First-principles data

When TiTaAl4 (Cmcm) is calculated with SCAN+rVV10, the electronic DOS in a window of about ±0.4 eV centered on the Fermi energy is 0.423 states/eV per atom.

When the (100) surface of BaRuIrAs$_2$ (No. 119) (6.1 Å film) is calculated with PBEsol+DMFT, the highest long-lived on-site d-electron moment in the paramagnetic (PM) phase is 0.238 μ_B, the maximum equal-time d-shell moment is 1.508 μ_B and the ratio of the quasiparticle effective mass to the band mass is 1.126.

When the (11-20) surface of CoCuSn$_2$ (No. 187) (6.0 Å film) is calculated with GGA-PBEsol, the average nearest-neighbor distance is 2.502 Å, the film thickness (nucleus to nucleus) is 3.985 Å and the shortest nearest-neighbor distance is 2.340 Å.

When the (001) surface of Fe$_2$Co$_3$Pt$_4$ (No. 12) (15.0 Å film) is calculated with r²SCAN, the WF is 4.35 eV.